{"formula": "low quartz (SiO2)", "case": "(Zr_Si–Va_O) defect complex, total magnetization (μB): 0 for q = +2, 1 for q = +1, metastable minimum for q = +1", "xc": "HSE06 hybrid DFT", "remark": "it has rearranged away from the named sites; one charge is never the lowest (negative U); an unsure charge correction; such values missed their lab check", "Franck–Condon relaxation energy in charge state +2 after a vertical transition from charge state +1 [eV]": 1.26, "Franck–Condon relaxation energy in charge state +1 after a vertical transition from charge state +2 [eV]": 1.89}
{"formula": "zircon (ZrSiO4)", "case": "N_O, total magnetization (μB): 1 for q = +2, 0 for q = +1, metastable minimum for q = +1", "xc": "HISS", "remark": "one charge is never the lowest (negative U); the same atoms are lower as another defect; such values missed their lab check", "Franck–Condon relaxation energy in charge state +2 after a vertical transition from charge state +1 [eV]": 1.36, "Huang-Rhys parameter for charge state +2, from the relaxed geometry of charge state +1": 24, "effective phonon energy ħΩ in charge state +2, along the +2/+1 configuration coordinate [meV]": 51, "Franck–Condon relaxation energy in charge state +1 after a vertical transition from charge state +2 [eV]": 1.39, "Huang-Rhys parameter for charge state +1, from the relaxed geometry of charge state +2": 24, "effective phonon energy ħΩ in charge state +1, along the +2/+1 configuration coordinate [meV]": 53}
{"formula": "monoclinic HfO2", "sg": "P21/c", "case": "Ba on Hf's site next to a vacancy of O, on the O site with 3 Hf neighbours at a mean 2.08 Å, net spin 1 μB at charge +1 and 0 μB at charge 0", "xc": "HSE06 hybrid DFT", "remark": "one charge is never the lowest (negative U); from an extrapolated curve; such values missed their lab check", "Franck–Condon relaxation energy in charge state +1 after a vertical transition from charge state 0 [eV]": 1.03, "Huang-Rhys parameter for charge state +1, from the relaxed geometry of charge state 0": 29}
{"formula": "β-Ga2O3", "case": "Rh_Ga, Ga site surrounded by 6 O atoms averaging 2.00 Å away, m_tot(q = +2) = 2 μB, m_tot(q = +1) = 1 μB", "xc": "HSE06 hybrid DFT", "remark": "such values missed their lab check", "Franck–Condon relaxation energy in charge state +2 after a vertical transition from charge state +1 [eV]": 0.68, "Huang-Rhys parameter for charge state +2, from the relaxed geometry of charge state +1": 14, "effective phonon energy ħΩ in charge state +2, along the +2/+1 configuration coordinate [meV]": 39, "Franck–Condon relaxation energy in charge state +1 after a vertical transition from charge state +2 [eV]": 0.73, "Huang-Rhys parameter for charge state +1, from the relaxed geometry of charge state +2": 14, "effective phonon energy ħΩ in charge state +1, along the +2/+1 configuration coordinate [meV]": 41}
{"formula": "4H-SiC", "sg": "#186", "case": "Fe_Si, at the h site of Si, total magnetic moment 3 μ_B for q = +1 and 4 μ_B for q = 0", "xc": "DD-r2SCAN", "remark": "the spin is unsure; such values missed their lab check", "Franck–Condon relaxation energy in charge state +1 after a vertical transition from charge state 0 [eV]": 0.28, "Huang-Rhys parameter for charge state +1, from the relaxed geometry of charge state 0": 4.1, "effective phonon energy ħΩ in charge state +1, along the +1/0 configuration coordinate [meV]": 57, "Franck–Condon relaxation energy in charge state 0 after a vertical transition from charge state +1 [eV]": 0.31, "Huang-Rhys parameter for charge state 0, from the relaxed geometry of charge state +1": 4.3, "effective phonon energy ħΩ in charge state 0, along the +1/0 configuration coordinate [meV]": 62}
{"formula": "tetragonal GeO2", "case": "Tc_Ge, total magnetization (μB): 3 for q = 0, 2 for q = -1", "xc": "HSE06 hybrid DFT", "remark": "such values missed their lab check", "Franck–Condon relaxation energy in charge state 0 after a vertical transition from charge state -1 [eV]": 0.69, "Huang-Rhys parameter for charge state 0, from the relaxed geometry of charge state -1": 8.9, "effective phonon energy ħΩ in charge state 0, along the 0/-1 configuration coordinate [meV]": 69, "Franck–Condon relaxation energy in charge state -1 after a vertical transition from charge state 0 [eV]": 0.67, "Huang-Rhys parameter for charge state -1, from the relaxed geometry of charge state 0": 8.7, "effective phonon energy ħΩ in charge state -1, along the 0/-1 configuration coordinate [meV]": 68}
{"formula": "cubic MgO", "sg": "#225", "case": "Os_Mg, total magnetization (μB): 3 for q = +3, 2 for q = +2", "xc": "HSE06 hybrid DFT", "remark": "such values missed their lab check", "Franck–Condon relaxation energy in charge state +3 after a vertical transition from charge state +2 [eV]": 1.12, "Huang-Rhys parameter for charge state +3, from the relaxed geometry of charge state +2": 14, "effective phonon energy ħΩ in charge state +3, along the +3/+2 configuration coordinate [meV]": 76, "Franck–Condon relaxation energy in charge state +2 after a vertical transition from charge state +3 [eV]": 1.13, "Huang-Rhys parameter for charge state +2, from the relaxed geometry of charge state +3": 14, "effective phonon energy ħΩ in charge state +2, along the +3/+2 configuration coordinate [meV]": 74}
{"formula": "zinc-blende GaAs", "case": "Cl_As, total magnetization (μB): 1 for q = +1, 0 for q = 0", "xc": "HSE06 hybrid DFT", "remark": "one charge is never the lowest (negative U); from an extrapolated curve; such values missed their lab check", "Franck–Condon relaxation energy in charge state +1 after a vertical transition from charge state 0 [eV]": 1.14}
{"formula": "monoclinic ZrO2", "sg": "#14", "case": "Sc_Zr, total magnetization (μB): 1 for q = 0, 0 for q = -1", "xc": "DD-r2SCAN", "remark": "the same atoms are lower as another defect; from an extrapolated curve; such values missed their lab check", "Franck–Condon relaxation energy in charge state 0 after a vertical transition from charge state -1 [eV]": 1.11, "Huang-Rhys parameter for charge state 0, from the relaxed geometry of charge state -1": 26}
{"formula": "cubic In2O3", "case": "Cd_In, In site surrounded by 6 O atoms averaging 2.19 Å away, m_tot(q = +1) = 2 μB, m_tot(q = 0) = 1 μB", "xc": "DD-r2SCAN", "remark": "the same atoms are lower as another defect; such values missed their lab check", "Franck–Condon relaxation energy in charge state +1 after a vertical transition from charge state 0 [eV]": 0.83, "Huang-Rhys parameter for charge state +1, from the relaxed geometry of charge state 0": 29, "effective phonon energy ħΩ in charge state +1, along the +1/0 configuration coordinate [meV]": 24, "Franck–Condon relaxation energy in charge state 0 after a vertical transition from charge state +1 [eV]": 0.97, "Huang-Rhys parameter for charge state 0, from the relaxed geometry of charge state +1": 32, "effective phonon energy ħΩ in charge state 0, along the +1/0 configuration coordinate [meV]": 26}
{"formula": "2H-MoS2", "sg": "P63/mmc", "case": "interstitial H, net spin 1 μB at charge 0 and 0 μB at charge -1", "xc": "HISS", "remark": "one charge would lose its carrier to a band; such values missed their lab check", "Franck–Condon relaxation energy in charge state 0 after a vertical transition from charge state -1 [eV]": 0.10, "Huang-Rhys parameter for charge state 0, from the relaxed geometry of charge state -1": 5.1, "effective phonon energy ħΩ in charge state 0, along the 0/-1 configuration coordinate [meV]": 20, "Franck–Condon relaxation energy in charge state -1 after a vertical transition from charge state 0 [eV]": 0.15, "Huang-Rhys parameter for charge state -1, from the relaxed geometry of charge state 0": 5.8, "effective phonon energy ħΩ in charge state -1, along the 0/-1 configuration coordinate [meV]": 27}
{"formula": "zinc-blende BP", "sg": "#216", "case": "Pd_i", "xc": "r2SCAN with HSE06 band edges", "remark": "a lower state may be missing; unreliable, as a larger cell changes the relaxation energy greatly", "relaxation energy for electron capture in charge state +1 [eV]": 0.42, "mean energy of the phonons coupled to electron capture by a center of charge +1 [meV]": 41}
{"formula": "cubic diamond (C)", "case": "Pd_C, total magnetization (μB): 2 for q = 0, 3 for q = -1", "xc": "r2SCAN meta-GGA", "remark": "the spin is unsure; such values missed their lab check", "Franck–Condon relaxation energy in charge state 0 after a vertical transition from charge state -1 [eV]": 0.19, "Huang-Rhys parameter for charge state 0, from the relaxed geometry of charge state -1": 4.8, "effective phonon energy ħΩ in charge state 0, along the 0/-1 configuration coordinate [meV]": 41, "Franck–Condon relaxation energy in charge state -1 after a vertical transition from charge state 0 [eV]": 0.18, "Huang-Rhys parameter for charge state -1, from the relaxed geometry of charge state 0": 4.7, "effective phonon energy ħΩ in charge state -1, along the 0/-1 configuration coordinate [meV]": 38}